First-principles data

| Compound | Symmetry | Functional | Lowest optical phonon at the zone centre (negative if imaginary) [cm⁻¹] |
|---|---|---|---|
| GaAlIn2Se4 | I-42m | BEEF-vdW | -26.93 |
| ZnIr2Y | R3m | DFT-r2SCAN | 87.17 |